DFT results

When the Ta$_2$Ba$_3$O$_8$ (0001) surface in R$\bar{3}$m (terminated by Ba over 3 O) is calculated with r2SCAN meta-GGA, the surface formation energy is 0.71 J/m^2.

We ran r2SCAN meta-GGA on the Nb$_3$Ta$_4$ (10$\bar{1}$7) surface in R$\bar{3}$m (terminated by Nb3Ta4 over Nb3Ta4) and found that its surface formation energy is 2.42 J/m^2.

We ran r2SCAN meta-GGA on the Rh$_6$Ti$_2$B (1 1 1) surface in Fm$\bar{3}$m (terminated by TiRh$_3$ over B) and found that its surface formation energy is 2.47 J/m^2.

We ran r2SCAN meta-GGA on the RuCuF$_6$ (0 1 0) surface in P$\bar{1}$ (terminated by F over 2 F) and found that its surface formation energy is 0.18 J/m^2.

When the (101) surface of rutile MgF2 in P42/mnm (ending in F over Mg) is calculated with r2SCAN meta-GGA, the surface formation energy is 0.90 J/m^2.

When the IrP$_3$O$_9$ (0 1 $\bar{1}$) surface in P$\bar{1}$ (terminated by O over P) is calculated with r2SCAN meta-GGA, the surface formation energy is 1.04 J/m^2.

We ran r2SCAN meta-GGA on the vanadium antimonate (1 0 0) surface in I4$_1$md (terminated by O over VSbO$_2$) and found that its surface formation energy is 0.90 J/m^2.

When the BeZn$_4$S$_5$ (1 0 0) surface in I$\bar{4}$m2 (terminated by BeZn4S5 over BeZn4S5) is calculated with r2SCAN meta-GGA, the surface formation energy is 0.55 J/m^2.

We ran r2SCAN+U on the delafossite silver ferrite (01$\bar{1}$2) surface in R$\bar{3}$m (terminated by O over AgFe) and found that its surface formation energy is 0.76 J/m^2.

When the (100) surface of CeNiAl4 in Cmcm (ending in CeNiAl4 over CeNiAl4) is calculated with r2SCAN meta-GGA, the surface formation energy is 1.44 J/m^2.

We ran r2SCAN meta-GGA on the (010) surface of Ag2SiS3 in Cc (ending in S over SiS) and found that its surface formation energy is 0.42 J/m^2.

We ran r2SCAN meta-GGA on the GaIrRuZr (1 1 0) surface in F$\bar{4}$3m (terminated by GaIrRuZr over GaIrRuZr) and found that its surface formation energy is 2.20 J/m^2.